crystal	symmetry	case	theory	remark	result
Li2PbGeCl6	R3	neutral Ge-on-Li antisite (site 2 of 2), 40-atom cell	r2SCAN+rVV10	-	net spin magnetization integrated over the cell 1 μ_B; maximum local spin moment 0.102 μ_B
SnHfS<sub>4</sub>	P-3m1	Al<sub>Sn</sub>, dopant: Al, 25%	rev-vdW-DF2	doubtful	net spin magnetization integrated over the cell 0.470 μ_B; maximum local spin moment 0.140 μ_B
akimotoite (MgSiO<sub>3</sub>)	R-3	Ag<sub>Si</sub>, 1-in-8 replacement	r2SCAN+rVV10	-	net spin magnetization integrated over the cell 1 μ_B; maximum local spin moment 0.386 μ_B
Pt<sub>2</sub>Rh	I4/mmm	Ni<sub>Rh</sub>, 1-in-9 replacement	PBEsol	doubtful	net spin magnetization integrated over the cell 3.024 μ_B; maximum local spin moment 0.816 μ_B
ordered MoS<sub>1.5</sub>Se<sub>0.5</sub>	P-6m2	Br<sub>S</sub> (site 3 of 3), 1-in-18 replacement	r2SCAN+D3(BJ)	-	net spin magnetization integrated over the cell 0.998 μ_B; maximum local spin moment 0.212 μ_B
Ga<sub>5</sub>In<sub>3</sub>P<sub>7</sub>As	Pmm2	neutral In<sub>P</sub> (site 1 of 7), supercell size: 32 atoms	AM05	doubtful	net spin magnetization integrated over the cell 0.222 μ_B; maximum local spin moment 0.059 μ_B
SnLa<sub>2</sub>SrO<sub>6</sub>	P2<sub>1</sub>/c	Nb<sub>Sn</sub>, 1-in-4 replacement	PBEsol	doubtful	net spin magnetization integrated over the cell 0.481 μ_B; maximum local spin moment 0.163 μ_B
ordered Sn<sub>0.3125</sub>Ge<sub>0.6875</sub>	P-4m2	neutral V<sub>Sn</sub> (site 2 of 3), supercell size: 32 atoms	HSE06	doubtful	net spin magnetization integrated over the cell 0.248 μ_B; maximum local spin moment 0.013 μ_B
Al<sub>2</sub>Ga<sub>4</sub>PAs<sub>5</sub>	Pm	neutral V<sub>Al</sub> (site 2 of 2), supercell size: 24 atoms	r²SCAN	-	net spin magnetization integrated over the cell 1.08 μ_B; maximum local spin moment 0.189 μ_B
SrH12O6Cl2	P321	Se substituting for Cl, 1 in 4	vdW-DF-cx	-	net spin magnetization integrated over the cell 1 μ_B; maximum local spin moment 0.509 μ_B
johachidolite AlCaB<sub>3</sub>O<sub>7</sub>	-	Ge<sub>Al</sub>, 1-in-4 replacement	r²SCAN	-	net spin magnetization integrated over the cell 1 μ_B; maximum local spin moment 0.276 μ_B
RuK<sub>2</sub>Br<sub>6</sub>	C2/m	neutral V<sub>Br</sub> (2-fold site), supercell size: 36 atoms	r2SCAN+rVV10	-	net spin magnetization integrated over the cell 7 μ_B; maximum local spin moment 1.362 μ_B
PdCo	P3m1	-	r2SCAN+rVV10	doubtful	net spin magnetization integrated over the cell 27.36 μ_B
BaKSb	P31m	neutral V<sub>K</sub>, supercell size: 27 atoms	r²SCAN	doubtful: the moment doesn't fit the electron count, so bands are partly filled on this k-mesh	net spin magnetization integrated over the cell 0.739 μ_B; maximum local spin moment 0.263 μ_B
M-NbYO<sub>4</sub>	-	Sc<sub>Nb</sub>, 1-in-4 replacement	r²SCAN	-	net spin magnetization integrated over the cell 2 μ_B; maximum local spin moment 0.715 μ_B
Zn<sub>4</sub>RhSc	F-43m	W<sub>Sc</sub>, 1-in-4 replacement	r2SCAN+D3(BJ)-ATM	-	net spin magnetization integrated over the cell 3 μ_B; maximum local spin moment 1.668 μ_B
Rb<sub>2</sub>TeSe<sub>2</sub>	Cc	neutral V<sub>Te</sub>, supercell size: 30 atoms	r²SCAN	-	net spin magnetization integrated over the cell 2 μ_B; maximum local spin moment 0.208 μ_B
Al<sub>4</sub>In<sub>2</sub>As<sub>3</sub>Sb<sub>3</sub>	P3m1	neutral Al<sub>Sb</sub> (site 2 of 3), supercell size: 48 atoms	EV93	doubtful	net spin magnetization integrated over the cell 0.181 μ_B; maximum local spin moment 0.015 μ_B
Ba<sub>2</sub>P<sub>7</sub>Br	P2<sub>1</sub>/m	neutral V<sub>P</sub> (site 5 of 5), supercell size: 40 atoms	v2-sregTM	-	net spin magnetization integrated over the cell 1.04 μ_B; maximum local spin moment 0.152 μ_B
rutile VO2	P42/mnm	Lu substituting for V, 1 in 8	HSE06	-	net spin magnetization integrated over the cell 6 μ_B; maximum local spin moment 1.070 μ_B
rock-salt ZnO	-	Nb<sub>Zn</sub>, 1-in-16 replacement	PBEsol	doubtful: the moment doesn't fit the electron count, so bands are partly filled on this k-mesh	net spin magnetization integrated over the cell 2.037 μ_B; maximum local spin moment 1.146 μ_B
AgPS4	P-1	neutral Ag vacancy (site 2 of 2), 36-atom cell	rev-vdW-DF2	-	net spin magnetization integrated over the cell 1.002 μ_B; maximum local spin moment 0.228 μ_B
stannite ZnCu<sub>2</sub>SiTe<sub>4</sub>	-	Fe<sub>Cu</sub>, 1-in-8 replacement	PBEsol	-	net spin magnetization integrated over the cell 3.002 μ_B; maximum local spin moment 2.568 μ_B
Ca2VMnO7	Cm	neutral O vacancy (site 2 of 5), 33-atom cell	r2SCAN+rVV10	-	net spin magnetization integrated over the cell 8 μ_B; maximum local spin moment 2.354 μ_B
BiSc<sub>2</sub>LaO<sub>6</sub>	Pmm2	neutral V<sub>Sc</sub>, supercell size: 30 atoms	r²SCAN	-	net spin magnetization integrated over the cell 1 μ_B; maximum local spin moment 0.565 μ_B
ReCoBa<sub>2</sub>O<sub>6</sub>	Fm-3m	neutral V<sub>O</sub>, supercell size: 40 atoms	vdW-DF2	not the ground state	net spin magnetization integrated over the cell 7.997 μ_B; maximum local spin moment 2.180 μ_B
Y2V2O7	Fd-3m	In substituting for V, 1 in 8	HSE06	-	net spin magnetization integrated over the cell 6 μ_B; maximum local spin moment 0.877 μ_B
ordered InP<sub>0.5</sub>As<sub>0.5</sub>	P3m1	neutral V<sub>As</sub>, supercell size: 36 atoms	rSCAN	doubtful	net spin magnetization integrated over the cell 0.248 μ_B; maximum local spin moment 0.024 μ_B
ZnCu<sub>2</sub>O<sub>4</sub>	C2/c	neutral Zn<sub>Cu</sub>, supercell size: 28 atoms	PBEsol	doubtful: it relaxed to a cell whose proportions differ from the given one's by over 8%	net spin magnetization integrated over the cell 0.997 μ_B; maximum local spin moment 0.151 μ_B
ScY<sub>3</sub>O<sub>6</sub>	R-3	Sr<sub>Sc</sub> (site 2 of 2), 1-in-4 replacement	PBEsol	-	net spin magnetization integrated over the cell 0.974 μ_B; maximum local spin moment 0.042 μ_B
Pd<sub>3</sub>U<sub>3</sub>Sb<sub>4</sub>	I-43d	Bi<sub>Sb</sub>, 1-in-16 replacement	SOGGA	-	net spin magnetization integrated over the cell 24 μ_B; maximum local spin moment 2.027 μ_B
ZnHgBe2S4	Cm, No. 8	neutral Li at an interstitial site (Li_{i}), 32-atom cell	r2SCAN+rVV10	-	net spin magnetization integrated over the cell 1 μ_B; maximum local spin moment 0.185 μ_B